First-principles data

DFT-HSE06 gives PmLiF4 [I41/a] (remark: 4f levels left out) a calculated direct gap E_g^dir of 10.21 eV.

DFT-HSE06 gives K2SiTe3 [Cmc21] a calculated direct gap E_g^dir of 2.41 eV.

Measurements on Li3N (hexagonal, P6/mmm) find a density of 1.27 g/cm³ (298 K). DFT-HSE06 predicts that β-Li3N has a calculated direct gap E_g^dir of 3.34 eV, a D_calc of 1.74 g cm⁻³ and an E_compound − E_competing phases of -261 meV per atom.

DFT-r2SCAN predicts that TcReSr2O6 [P21/c] has a calculated direct gap E_g^dir of 1.00 eV.